Calculated properties

crystal; space group; system; functional; remark; result
Ba3Ag4In2; C2/m, #12; -; TM; -; density of states within about 0.4 eV of the Fermi level 0.701 states/eV per atom
C14 NbMn2; -; -; LDA; -; density of states within about 0.4 eV of the Fermi level 1.448 states/eV per atom
IrNiCu4Ag; Cm, #8; -; vdW-DF-C09; -; density of states within about 0.4 eV of the Fermi level 0.708 states/eV per atom
NbMo7; P4/mmm, #123; -; mTASK; -; density of states within about 0.4 eV of the Fermi level 0.461 states/eV per atom
MnRhBi3; C2/m, #12; Re atom occupying a Mn lattice site (Re_Mn) (10-fold site), 1 in 6; r2SCAN; doubtful; "density of states within about 0.4 eV of the Fermi level 0.487 states/eV per atom; spin polarisation near the Fermi level -8.20 %; net spin moment of the cell 19.39 μB; largest spin moment on one atom 4.298 μB"
Ba2AuIn4Ge3; P-4m2, #115; neutral vacancy on the Ge sublattice (V_Ge) (4-fold site), 30-atom cell; r2SCAN; -; density of states within about 0.4 eV of the Fermi level 0.374 states/eV per atom
Ti2Al; P-62m, #189; -; r2SCAN; -; density of states within about 0.4 eV of the Fermi level 0.731 states/eV per atom
Zr4CoPd; P4/mcc, #124; neutral antisite Zr on the Pd sublattice (Zr_Pd), 24-atom cell; PBEsol; -; density of states within about 0.4 eV of the Fermi level 1.197 states/eV per atom
Ni3Au2CuSn2; Pm, #6; neutral vacancy on the Au sublattice (V_Au) (next to 2 Au, 6 Ni and 4 Sn), 32-atom cell; TM; -; density of states within about 0.4 eV of the Fermi level 0.581 states/eV per atom
CaTaAs2; R-3m, #166; Sr atom occupying a Ca lattice site (Sr_Ca), 1 in 7; r2SCAN; -; density of states within about 0.4 eV of the Fermi level 0.422 states/eV per atom
Ca7In3O2; Cmmm, #65; neutral vacancy on the O sublattice (V_O), 24-atom cell; r2SCAN; doubtful: the average over energy may be far from the value at the Fermi level itself, and can even change the other way; density of states within about 0.4 eV of the Fermi level 0.383 states/eV per atom
Ag5Cu4; I4/mmm, #139; Ni atom occupying a Cu lattice site (Ni_Cu) (8-fold site), 12.5% Ni; rev-vdW-DF2; -; density of states within about 0.4 eV of the Fermi level 0.334 states/eV per atom
CaIrAl4Si2; P4/mmm, #123; Pb atom occupying a Si lattice site (Pb_Si), 1 in 8; LDA; -; density of states within about 0.4 eV of the Fermi level 0.228 states/eV per atom
Nb2MoSi2; P4/mbm, #127; Ta atom occupying a Mo lattice site (Ta_Mo), 1 in 6; AM05; -; density of states within about 0.4 eV of the Fermi level 0.628 states/eV per atom
Ta2GaC MAX phase; P6_3/mmc, #194; Bi atom occupying a Ta lattice site (Bi_Ta), 1 in 16; HISS; -; density of states within about 0.4 eV of the Fermi level 0.266 states/eV per atom
CaYPt2; P4/mmm, #123; neutral vacancy on the Pt sublattice (V_Pt), 32-atom cell; r2SCAN; -; density of states within about 0.4 eV of the Fermi level 0.426 states/eV per atom
NiSn4; P4/nbm, #125; Al atom occupying a Sn lattice site (Al_Sn), 3.12% Al; HISS; doubtful; density of states within about 0.4 eV of the Fermi level 0.336 states/eV per atom
HfTi3Mn2; P4/mmm; -; r2SCAN; -; density of states within about 0.4 eV of the Fermi level 1.129 states/eV per atom
MoPd6Al; P4/mmm; neutral Mo vacancy, 32-atom cell; PBEsol; -; "density of states within about 0.4 eV of the Fermi level 0.612 states/eV per atom; net spin moment of the cell 0.000 μB; largest spin moment on one atom 0.000 μB"
Ba3Cu4Sb4; P-1, #2; -; vdW-DF2; -; density of states within about 0.4 eV of the Fermi level 0.257 states/eV per atom
MoIr3; P63/mmc; -; HSE06; -; density of states within about 0.4 eV of the Fermi level 0.477 states/eV per atom
Hf4Mn; I4/m, #87; neutral vacancy on the Hf sublattice (V_Hf), 25-atom cell; WC; -; density of states within about 0.4 eV of the Fermi level 1.012 states/eV per atom
Zr3C2O; C2/m, #12; N atom occupying an O lattice site (N_O), 1 in 6; r2SCAN; -; density of states within about 0.4 eV of the Fermi level 0.247 states/eV per atom
La9ScSn2; P4/mmm, #123; neutral vacancy on the La sublattice (V_La) (site 4 of 4), 24-atom cell; LDA; -; density of states within about 0.4 eV of the Fermi level 1.274 states/eV per atom
ScRhCuSi2; I-4m2; neutral Cu-on-Rh antisite, 25-atom cell; vdW-DF-C09; -; density of states within about 0.4 eV of the Fermi level 0.502 states/eV per atom
HfTi4Se8Te2; P-3m1; neutral H interstitial, 45-atom cell; rVV10; -; density of states within about 0.4 eV of the Fermi level 0.486 states/eV per atom
Ru2Te3; R-3, #148; -; PBEsol+SOC; -; density of states within about 0.4 eV of the Fermi level 0.716 states/eV per atom
InBP2; R3m, #160; Ge atom occupying an In lattice site (Ge_In) (site 2 of 2), 1 in 8; r2SCAN+SOC; -; density of states within about 0.4 eV of the Fermi level 0.135 states/eV per atom
TaZnAl2; P4/mmm, #123; neutral antisite Ta on the Zn sublattice (Ta_Zn), 32-atom cell; BEEF-vdW; -; density of states within about 0.4 eV of the Fermi level 0.429 states/eV per atom
Co2Al5; P6_3/mmc, #194; -; AM05; -; density of states within about 0.4 eV of the Fermi level 0.286 states/eV per atom
IrCoZn; I4mm, #107; Cu atom occupying a Co lattice site (Cu_Co), 1 in 9; PBEsol; -; "density of states within about 0.4 eV of the Fermi level 1.038 states/eV per atom; spin polarisation near the Fermi level -10.20 %; largest spin moment on one atom 1.012 μB"
NiAu3; P4/mmm, #123; neutral vacancy on the Au sublattice (V_Au) (13-fold site), 32-atom cell; PBEsol; doubtful: the average over energy may be far from the value at the Fermi level itself, and can even change the other way; density of states within about 0.4 eV of the Fermi level 1.063 states/eV per atom